Q: What does hybrid DFT (HSE06) give for a defect pair of Zn-site Mg and F at an interstitial site (Mg_Zn–F_i) in IGZO (space group P2/m) (row-wise ordering of Ga and Zn, pseudo-C1 defect with charge q = 0 and electron spin S = 1/2) (remark: a lower, rearranged state exists)?
A: The summed spin population Σρ(F) is 0.03 electrons, the summed spin population Σρ(Ga) is -0.01 electrons, the summed spin population Σρ(In) is 0.00 electrons, the summed spin population Σρ(Mg) is 0.00 electrons, the summed spin population Σρ(O) is 0.98 electrons and the summed spin population Σρ(Zn) is 0.00 electrons.

Task: estimate the HSE06-D3(BJ)//r2SCAN+rVV10 result for the etch step *Hf + *OH + HCl(g) + H2O(g) → *Hf-Cl + H2O(g) + H2O(g) (HCl turning OH into H2O, with H2O as the proton's relay) on hydroxylated monoclinic HfO2(-111), with 2.3 terminal OH, 2.3 bridging OH and 2.3 H2O per nm² (1.31 nm² cell) (remark: not checked against measurements).
Answer: co-adsorption energy of both molecules before reaction (negative if bound) -1.33 eV, E_rxn, isolated reactants to isolated products -0.55 eV, E(adsorbed products) − E(separated reactants) -2.06 eV and co-desorption energy of the two gaseous products 1.51 eV

Task: estimate the a mean-field microkinetic model on rev-vdW-DF2 (worse than guessing on published processes) result for thermal ALD of Al3Ta on Al-terminated Al3Ta(110) from TaBr5, then AlH3(N(CH3)3) (doses: 10 Pa for 2 s then 100 Pa for 10 s, with 5 s purges) (remark: this model missed its lab check; some by-products' volatility is assumed; saturation is unsure, as dense layers rebuild the surface; growth, off the film's composition; the co-reactant alone keeps depositing its own metal).
Answer: net areal density of Al atoms added per cycle at 100 °C 0.67 atoms/nm² and net areal density of Ta atoms added per cycle at 100 °C 0.35 atoms/nm²

Q: What does CCSD(T)//PBE0-D3(BJ) give for the gas-phase reaction CH3NCHC(CH2)OH → CH2NCHC(CH2)OH + H (remark: not checked against measurements)?
A: The ΔH_298K of reaction is 355.5 kJ mol⁻¹.